Q: What does r²SCAN give for Ca3MgS4 in Cmmm, No. 65?
A: The volume is 22 A^3/atom.

Q: What does r2SCAN+D3(BJ)-ATM give for Bi substituting for Te (site 2 of 2) in CaIn2Te4 in Cccm (1 in 16) (remark: doubtful: it includes the strain energy of another functional's geometry)?
A: The energy of substitution is 1.7 eV.

Task: estimate the GGA-PBEsol result for Al(Ga) in SrIn6Ga2 in P4/mmm, No. 123 (substitution level 1/8).
Answer: near-Fermi-level density of states (DOS, window half-width ≈ 0.4 eV) 0.433 states/eV per atom

Task: estimate the HSE result for Cd4Te3Se in Cm, No. 8.
Answer: volume 34 A^3/atom

Q: What does EAM (force field) give for Ag4Cu3Al in R3m, No. 160?
A: The minimum optical phonon frequency ω_min at the Γ point (imaginary modes negative) is 31.56 cm⁻¹.

Q: What does GGA-PBEsol give for Cs2Cd2OSe2 (010) in C2/m, No. 12 (6.5 Å thick layer)?
A: The E_vac − E_VBM is 4.4 eV.

Task: estimate the GGA-PBEsol result for Ba3Sr in C2/m (remark: doubtful: it relaxed to a cell whose proportions differ from the given one's by over 8%).
Answer: formation energy 0.0 eV atom⁻¹

Task: estimate the MACE-MPA-0+D3(BJ) (machine-learned potential) result for Ga substituting for Hf in 1T-HfS2 in P-3m1 (1 in 9).
Answer: energy of substitution 4.1 eV

Q: What does HSE give for Cd6S5Se in C222, No. 21?
A: The volume is 26 A^3/atom.

Q: What does r²SCAN give for Rb6Li2Ag4Bi3Sb in Cm?
A: The formation energy is -0.4 eV atom⁻¹.

Task: estimate the HSE result for the (100) surface of Fe4Co3Pd in I4/mmm (7.7 Å film).
Answer: total magnetic moment per atom 2.3 μB per atom

Task: estimate the BEEF-vdW result for Bi(S) (site 5 of 6) in HgZn5S6 in P3m1, No. 156 (substitution level 1/24) (remark: doubtful: the moment doesn't fit the electron count, so bands are partly filled on this k-mesh).
Answer: total spin magnetic moment of the cell 0.553 μ_B and highest spin moment of any atom 0.166 μ_B